With r2SCAN, we obtain for Li4UO5 [I4/m] an average volume per atom of 10 Å^3/atom. Calculations on In3TeSeS2 [P-1] (ordering with P-1 symmetry, 80% of pairs unlike) with PET-MAD-S 1.6 (machine-learned potential) yield an average volume per atom of 25 Å^3/atom.